## cubic AlIr [Pm-3m], tantalum on an iridium site at an antiphase domain boundary lying on (110), with a shift of 1/2[1-11], after sliding sideways from the ideal structure
r2SCAN meta-GGA results
μ(Ta) far from the fault: 1.36 μB